Q: What does transition-state theory on rev-vdW-DF2//r²SCAN+rVV10 give for the reaction [C4H7O2]* + Ru(EtCp)2 → EtCp* + [C4H7O2]Ru(EtCp)* (Ru(EtCp)2 = bis(ethylcyclopentadienyl)ruthenium) at a full inhibitor layer of butanoic acid (bound by nPrCOOH → C4H7O2* + ½ H2; 6.3 per nm²), less one molecule per cell, on bare Ru(0001) (1.57 nm² cell, gas at 10 Pa) (remark: not checked against measurements; from a constrained structure, not a true saddle; the final products' energy is unknown; with estimated vibrations)?
A: The log10(r$_{net}$ / s⁻¹) per site at 150 °C, competing reactions neglected is -87.1, the log10(r$_{net}$ / s⁻¹) per site at 250 °C, competing reactions neglected is -70.8 and the log10(r$_{net}$ / s⁻¹) per site at 350 °C, competing reactions neglected is -59.6.

Task: estimate the transition-state theory on rev-vdW-DF2//r²SCAN+rVV10 result for the reaction [C2H3O2]* + MoF6 → F* + [C2H3O2]MoF5* at a full inhibitor layer of acetic acid (bound by AcOH → C2H3O2* + ½ H2; 7.4 per nm²) on bare W(110) surface (supercell area 1.48 nm², p$_{gas}$ = 10 Pa) (remark: not checked against measurements; each molecule is taken to wait as the bound ion; the adsorbed precursor is ionized, so this holds only at about one per cell; with estimated vibrations).
Answer: log10(r$_{net}$ / s⁻¹) per site at 250 °C, competing reactions neglected -22.3, log10(r$_{net}$ / s⁻¹) per site at 400 °C, competing reactions neglected -16.0 and log10(r$_{net}$ / s⁻¹) per site at 550 °C, competing reactions neglected -13.0

Task: estimate the transition-state theory on optB88-vdW//r²SCAN+rVV10 result for the reaction [C4H9S]* + AlEt3 → Et* + [C4H9S]AlEt2 (AlEt3 = triethylaluminium) at a full inhibitor layer of butanethiol (bound by BuSH → C4H9S* + ½ H2; 5.9 per nm²), less one molecule per cell, on bare Mo(110) (1.54 nm² cell, gas at 10 Pa) (remark: not checked against measurements; a higher saddle may lie on the way; from a constrained structure, not a true saddle; the separated products may be too high; the top may be a constrained point on the way into the layer; with estimated vibrations).
Answer: log10(r$_{net}$ / s⁻¹) per site at 150 °C, competing reactions neglected -21.5, log10(r$_{net}$ / s⁻¹) per site at 250 °C, competing reactions neglected -17.9 and log10(r$_{net}$ / s⁻¹) per site at 350 °C, competing reactions neglected -15.5

Q: What does transition-state theory on r²SCAN+rVV10 give for the reaction C5H13O3Si* + H2O → C5H14O3Si + OH* at a full inhibitor layer of trimethoxy(propyl)silane (bound by Si(nPr)(OMe)3 + H* → SiC5H13O2* + CH4O; 2.5 per nm²) on amorphous HfO2 with 6.7 OH per nm² (1.19 nm² cell, gas at 10 Pa) (remark: this method missed its lab check on layers' densities and losses; one patch of a glass that a learned potential made; the loss may only thin the layer)?
A: The log10(r$_{net}$ / s⁻¹) per site at 150 °C, competing reactions neglected is -1.5, the log10(r$_{net}$ / s⁻¹) per site at 250 °C, competing reactions neglected is -1.1, the log10(r$_{net}$ / s⁻¹) per site at 350 °C, competing reactions neglected is -0.8 and the log10(r$_{net}$ / s⁻¹) per site at 450 °C, competing reactions neglected is -0.6.

Q: What does transition-state theory on HSE06-D3(BJ)//r²SCAN+rVV10 give for the reaction [C4H10O2Si]H* + RuO4 → [C4H10O2Si]ORuO2(OH)* at a full inhibitor layer of butyltrihydroxysilane (bound by Si(nBu)(OH)3 + H* → SiC4H11O2* + H2O; 2.8 per nm²) on amorphous SiO$_2$ with 4.1×10¹⁴ OH/cm² (supercell area 1.45 nm², p$_{gas}$ = 10 Pa) (remark: not checked against measurements; one patch of a glass that a learned potential made; the product can fall back, so it assumes a further step that takes 1 s; the slab has a lower form; with estimated vibrations)?
A: The log10(r$_{net}$ / s⁻¹) per site at 150 °C, competing reactions neglected is -7.4, the log10(r$_{net}$ / s⁻¹) per site at 250 °C, competing reactions neglected is -5.8 and the log10(r$_{net}$ / s⁻¹) per site at 350 °C, competing reactions neglected is -4.7.

Q: What does transition-state theory on ωB97M-V//r²SCAN+rVV10 give for the reaction O-H* + Ru(tmm)(CO)3 → O-Ru(CO)3(tmm·H)* (Ru(tmm)(CO)3 = tricarbonyl(trimethylenemethane)ruthenium) at a full inhibitor layer of (dimethylamino)trimethylsilane (bound by SiMe3(NMe2) + H* → SiC3H9* + C2H7N; 2.7 per nm²), less one molecule per cell, on amorphous Al$_2$O$_3$ with 7.2×10¹⁴ OH/cm² (supercell area 1.11 nm², p$_{gas}$ = 10 Pa) (remark: not checked against measurements; one patch of a glass that a learned potential made; the product can fall back, so it assumes a further step that takes 1 s; the slab has a lower form; with estimated vibrations)?
A: The log10(r$_{net}$ / s⁻¹) per site at 150 °C, competing reactions neglected is -9.4, the log10(r$_{net}$ / s⁻¹) per site at 250 °C, competing reactions neglected is -8.6 and the log10(r$_{net}$ / s⁻¹) per site at 350 °C, competing reactions neglected is -9.4.

Task: estimate the transition-state theory on optB88-vdW//r²SCAN+rVV10 result for the reaction [C6H5S]* + HfCl4 → Cl* + [C6H5S]HfCl3 at a full inhibitor layer of benzenethiol (bound by PhSH + NH2* → C6H5S* + NH3; 3.4 per nm²) on a-Si$_3$N$_4$ slab terminated by NH$_2$ (4.3 nm⁻²) and NH (4.3 nm⁻²) (supercell area 1.16 nm², p$_{gas}$ = 10 Pa) (remark: not checked against measurements; its edge-sharing tetrahedra may be unusually reactive; one patch of a glass that a learned potential made; the slab has a lower form; with estimated vibrations).
Answer: log10(r$_{net}$ / s⁻¹) per site at 150 °C, competing reactions neglected -19.8, log10(r$_{net}$ / s⁻¹) per site at 250 °C, competing reactions neglected -16.4 and log10(r$_{net}$ / s⁻¹) per site at 350 °C, competing reactions neglected -14.0

Task: estimate the transition-state theory on optB88-vdW//r²SCAN+rVV10 result for the reaction [C6H5S]* + Ru(EtCp)2 → EtCp* + [C6H5S]Ru(EtCp) (Ru(EtCp)2 = bis(ethylcyclopentadienyl)ruthenium) at a full inhibitor layer of benzenethiol (bound by PhSH → C6H5S* + ½ H2; 2.8 per nm²) on clean TiN(100) (supercell area 1.78 nm², p$_{gas}$ = 10 Pa) (remark: not checked against measurements; from a constrained structure, not a true saddle; the constraint may raise the top; the products lie above the transition state; with estimated vibrations).
Answer: log10(r$_{net}$ / s⁻¹) per site at 150 °C, competing reactions neglected -27.3, log10(r$_{net}$ / s⁻¹) per site at 250 °C, competing reactions neglected -21.5 and log10(r$_{net}$ / s⁻¹) per site at 350 °C, competing reactions neglected -17.6